Compound; Space group; System; Method; Remark; Result
In3Pd2Ca2; -; thin (110)-oriented layer, roughly 8 angstroms thick, using the ordered phase's crystallographic axes, outermost calcium atoms replaced by barium; DFT (PBEsol); -; "mean NN distance 2.776 Å; separation of the outermost nuclei along the surface normal 7.604 Å; nearest-neighbour separation between a substitutional atom and the host film 3.274 Å"
ZnNiRh4; -; thin (100)-oriented layer, roughly 13 angstroms thick, using the ordered phase's crystallographic axes, outermost nickel atoms replaced by platinum; HSE12s; -; DOS near E_F (about ±0.2 eV) 0.694 states/eV per atom
Pb2UTeO8; P21/c, No. 14; (001) facet, film thickness 4.0 Å; DFT (PBEsol); -; electron affinity 4.12 eV
TiVSi4; C2/m; (001) surface, 14.2 Å film; GAM; doubtful: it includes the strain energy of another functional's geometry; specific surface energy 2.10 J m⁻²